- amorphous multicomponent oxide with In, Ga and Zn cations in a mole ratio of 3:2:1, O atom (bonded to 3 In and 1 Ga; 2.79 Å from the defect) at an O vacancy holding one H (charge +1; as H on metal; the missing O was bonded to 1 In, 1 Ga and 1 Zn; nearest metals Ga at 1.7 Å, In at 2.0 Å, Zn at 3.2 Å, Ga at 3.2 Å and In at 3.7 Å): HSE06 on r2SCAN geometries (remark: such values missed their lab check; a learned potential made the glass; includes a lasting rearrangement of the glass) quadrupole coupling C_Q of ¹⁷O 2.68 MHz